| compound | space group | theory | maximum local magnetic moment [Bohr magnetons] | magnetization [T] | magnetic energy difference ΔE = E$_{other}$ − E$_{FM}$ (lowest-energy other order) [meV per magnetic atom] |
|---|---|---|---|---|---|
| BaPaUO6 | P212121 | r²SCAN+U | 0.91 | 0.00 | -2 |